First-principles data

formula; case; method; minimum P-Ir internuclear distance [angstrom]; QTAIM (Bader) atomic charge of the P solute [e]; expansion normal to the boundary relative to the clean boundary [angstrom]
P at the coherent twin boundary of a Σ3 (111)[1-10] symmetric tilt bicrystal of fcc Ir; substituting for Ir, 1.3 solute atoms per nm²; r2SCAN; 2.39; 0.16; 0.00